{"compound": "HfZr3Si2Ge2", "space_group": "Pm", "system": "on the lattice of HfTi3Si2Ge2", "method": "DFT-PBEsol", "DOS within ~0.2 eV of EF [states/eV per atom]": 0.195}